HSE06 on r2SCAN geometries predicts that an In atom (neighbours O at 2.06, 2.09, 2.11, 2.20 and 2.35 Å; nearest metal Ga at 2.92 Å; 2.33 Å from the defect) at an O vacancy (charge +1; the missing O was bonded to 2 In and 1 Ga; nearest metals Ga at 1.3 Å, In at 2.3 Å, In at 3.0 Å, Zn at 3.1 Å and Zn at 3.6 Å) in a-InGaZnO4 obtained at a quenching rate of 270 K ps⁻¹ (remark: a learned potential made the glass; it may ionize in a larger cell; this form is never the stable one in HSE06) has a net s spin on the atom (in its PAW sphere) of 0.014 electrons, a net p spin on the atom (in its PAW sphere) of 0.010 electrons and a net d spin on the atom (in its PAW sphere) of 0.004 electrons. transition-state theory on r2SCAN+rVV10 predicts that the reaction O-[C5H13O2Si]* + RuCp2 → O-Ru(C5H5)* + [C5H13O2Si]C5H5 (RuCp2 = bis(cyclopentadienyl)ruthenium) at a full inhibitor layer of trimethoxy(propyl)silane (bound by Si(nPr)(OMe)3 + H* → SiC5H13O2* + CH4O; 2.8 per nm²), less one molecule per cell, on amorphous SiO2 with 4.1 OH per nm² (1.45 nm² cell, gas at 10 Pa) (remark: not checked against measurements; a higher saddle may lie on the way; from a constrained structure, not a true saddle; one patch of a glass that a learned potential made; the separated products may be too high; the slab has a lower form; with estimated vibrations) has a log10 of the net rate per site in s⁻¹, ignoring competing reactions (150 °C) of -37.7, a log10 of the net rate per site in s⁻¹, ignoring competing reactions (250 °C) of -30.6 and a log10 of the net rate per site in s⁻¹, ignoring competing reactions (350 °C) of -25.8.